Q: What does SevenNet-l3i5 (machine-learned potential) give for Nb2CN (Pmm2, orthorhombic) ((100)-plane biaxial strain: +2%, cell clamped out of plane)?
A: The lowest optical phonon at the zone centre (negative if imaginary) is 138.6 cm⁻¹.

Q: What does PET-OMAD-S (machine-learned potential) give for W5Mo2C7 (Cm, monoclinic)?
A: The shear modulus (Hill average) is 241.9 GPa, the Young's modulus (Hill average) is 591.3 GPa, the Poisson's ratio (Hill average) is 0.222, the longitudinal speed of sound in a polycrystal is 7.007 km/s, the transverse speed of sound in a polycrystal is 4.188 km/s and the elastic Debye temperature is 634.6 K.

Q: What does PBE give for LiAuS (Fddd, orthorhombic)?
A: The lowest optical phonon at the zone centre (negative if imaginary) is 23.27 cm⁻¹.

Q: What does AM05 give for ordered Ga0.5Al0.5Sb (P-4m2, tetragonal)?
A: The volume is 29 Å³ per atom.